Crystal; Case; Method; Remark; Result
missing O atom near the interface of a HfO2 film on Ge(001); 0.4 Å into the amorphous HfO2 from interface 1, the upper (001) face of Ge against HfO2, total charge 0, reaction: the O vacancy + H2 → 2 H on its cations; RPBE + transition-state theory with a kT/h prefactor; "one path at one site in one model; the bonds that change differ from those named; not checked against measurements"; "decadic logarithm of the forward rate constant in 1/s, corrected for zero-point energy, at 125 °C 0.2; decadic logarithm of the forward rate constant in 1/s, corrected for zero-point energy, at 400 °C 5.6; log10 k_r (s⁻¹, ZPE-corrected, T = 125 °C) -6.5; log10 k_r (s⁻¹, ZPE-corrected, T = 400 °C) 1.7"
As dangling-bond centre with one As, one Ga and one In neighbour near the interface of Al2O3 and As-terminated In0.5Ga0.5As(001); 1.4 Å into the In0.5Ga0.5As from interface 2, the lower As-terminated (001) face of In0.5Ga0.5As against Al2O3, total charge 0, reaction: among the atoms of As-H + HCl, a step that breaks As-H, As-H and Ga-As and forms As-As and H-H; r2SCAN+rVV10 + transition-state theory with a kT/h prefactor; "one path at one site in one model; a more direct path may be much lower; not checked against measurements"; "decadic logarithm of the forward rate constant in 1/s, corrected for zero-point energy, at 125 °C -7.8; decadic logarithm of the forward rate constant in 1/s, corrected for zero-point energy, at 400 °C 0.9; log10 k_r (s⁻¹, ZPE-corrected, T = 125 °C) 4.0; log10 k_r (s⁻¹, ZPE-corrected, T = 400 °C) 7.9"
arsenic dangling bond with two Ga back-bond neighbors near the interface between Al2O3 and As-terminated GaAs(001); 0.7 Å into the GaAs from interface 1, the upper As-terminated (001) face of GaAs against Al2O3, total charge 0, reaction: among the atoms of As• + NH3, a step that breaks As-As, Al-N and N-H and forms As-N, As-H and Al-N; r2SCAN+rVV10 + transition-state theory with a kT/h prefactor; "one path at one site in one model; a more direct path may be much lower; not checked against measurements"; "decadic logarithm of the forward rate constant in 1/s, corrected for zero-point energy, at 125 °C -16.8; decadic logarithm of the forward rate constant in 1/s, corrected for zero-point energy, at 400 °C -4.4; log10 k_r (s⁻¹, ZPE-corrected, T = 125 °C) -9.0; log10 k_r (s⁻¹, ZPE-corrected, T = 400 °C) 0.2"
oxygen vacancy near the a-Hf0.5Zr0.5O2/a-SiO2 interface; 1.9 Å into the amorphous Hf0.5Zr0.5O2 from interface 1, total charge +1, reaction: H in the O vacancy → the vacancy + H on a nearby anion; HISS + transition-state theory with a kT/h prefactor; "one path at one site in one model; not checked against measurements"; "decadic logarithm of the forward rate constant in 1/s, corrected for zero-point energy, at 125 °C -24.9; decadic logarithm of the forward rate constant in 1/s, corrected for zero-point energy, at 400 °C -9.2"
near-interface O vacancy in a-Al2O3/β-Ga2O3(-201); 1.0 Å into the amorphous Al2O3 from interface 2, total charge 0, reaction: the O vacancy + H2 → 2 H on its cations; RPBE + transition-state theory with a kT/h prefactor; "one path at one site in one model; not checked against measurements"; "decadic logarithm of the forward rate constant in 1/s, corrected for zero-point energy, at 125 °C 1.6; decadic logarithm of the forward rate constant in 1/s, corrected for zero-point energy, at 400 °C 6.4; log10 k_r (s⁻¹, ZPE-corrected, T = 125 °C) -18.0; log10 k_r (s⁻¹, ZPE-corrected, T = 400 °C) -5.1"
C dangling bond with three Si back bonds near the interface of SiO2 on 4H-SiC{0001} polar faces; 0.8 Å into the 4H-SiC from interface 2, the C face, (000-1), of 4H-SiC against SiO2, total charge 0, reaction: C-H + HF → C-F + H2; HSE06 + transition-state theory with a kT/h prefactor; "one path at one site in one model; not checked against measurements"; "decadic logarithm of the forward rate constant in 1/s, corrected for zero-point energy, at 125 °C -50.9; decadic logarithm of the forward rate constant in 1/s, corrected for zero-point energy, at 400 °C -24.6; log10 k_r (s⁻¹, ZPE-corrected, T = 125 °C) -25.5; log10 k_r (s⁻¹, ZPE-corrected, T = 400 °C) -9.6"
intact Si-O bond near the interface of m-HfO2(001) on amorphous SiO2; 0.6 Å into the amorphous SiO2 from interface 1, total charge 0, reaction: Si-O + HF → Si-F + H-O; HISS + transition-state theory with a kT/h prefactor; "one path at one site in one model; the bonds that change differ from those named; an end point may not be fully relaxed; not checked against measurements"; "decadic logarithm of the forward rate constant in 1/s, corrected for zero-point energy, at 125 °C -10.4; decadic logarithm of the forward rate constant in 1/s, corrected for zero-point energy, at 400 °C -0.7; log10 k_r (s⁻¹, ZPE-corrected, T = 125 °C) -0.8; log10 k_r (s⁻¹, ZPE-corrected, T = 400 °C) 5.0"
missing O atom near the interface of a Si4O5N2 film on Si(001); 1.3 Å into the Si from interface 2, total charge +1, reaction: Si-H-Si → Si-Si + H on a nearby anion; HSE06 + transition-state theory with a kT/h prefactor; "one path at one site in one model; not checked against measurements"; "decadic logarithm of the forward rate constant in 1/s, corrected for zero-point energy, at 125 °C -3.7; decadic logarithm of the forward rate constant in 1/s, corrected for zero-point energy, at 400 °C 3.3"
an O vacancy near the interface of amorphous Al2O3 on amorphous SiO2; 0.9 Å into the amorphous SiO2 from interface 1, total charge 0, reaction: Si-Si + H2O → Si-OH + H-Si; r2SCAN+rVV10 + transition-state theory with a kT/h prefactor; "one path at one site in one model; an end point may not be fully relaxed; more than one step, with one saddle converged; not checked against measurements"; "decadic logarithm of the forward rate constant in 1/s, corrected for zero-point energy, at 125 °C -9.7; decadic logarithm of the forward rate constant in 1/s, corrected for zero-point energy, at 400 °C -0.2"
regular germanium-germanium bond near the interface of GeO2 with (001) germanium (structural model 2); 0.0 Å into the Ge from interface 1, total charge 0, reaction: Ge-Ge + H2 → Ge-H + H-Ge; RPBE + transition-state theory with a kT/h prefactor; "one path at one site in one model; not checked against measurements"; "decadic logarithm of the forward rate constant in 1/s, corrected for zero-point energy, at 125 °C -11.5; decadic logarithm of the forward rate constant in 1/s, corrected for zero-point energy, at 400 °C -1.3; log10 k_r (s⁻¹, ZPE-corrected, T = 125 °C) -4.3; log10 k_r (s⁻¹, ZPE-corrected, T = 400 °C) 3.0"
a Si dangling bond (backed by one Ge, one O and one Si) near the interface of HfO2/SiO2 on Si0.5Ge0.5(001) strained to Si; 0.4 Å into the Si0.5Ge0.5 from interface 4, the lower (001) face of Si0.5Ge0.5 against SiO2, total charge 0, reaction: Si-H + H2O → Si-OH + H2; r2SCAN+rVV10 + transition-state theory with a kT/h prefactor; "one path at one site in one model; not checked against measurements"; "decadic logarithm of the forward rate constant in 1/s, corrected for zero-point energy, at 125 °C -15.7; decadic logarithm of the forward rate constant in 1/s, corrected for zero-point energy, at 400 °C -3.8"
O_3≡Si• defect near the SiO2/Si(001) interface (model 3); 3.6 Å into the amorphous SiO2 from interface 2, total charge 0, reaction: Si-H + NH3 → Si-NH2 + H2; HSE06 + transition-state theory with a kT/h prefactor; "one path at one site in one model; an end point may not be fully relaxed; the reactants have a lower arrangement; not checked against measurements"; "decadic logarithm of the forward rate constant in 1/s, corrected for zero-point energy, at 125 °C -2.7; decadic logarithm of the forward rate constant in 1/s, corrected for zero-point energy, at 400 °C 3.9"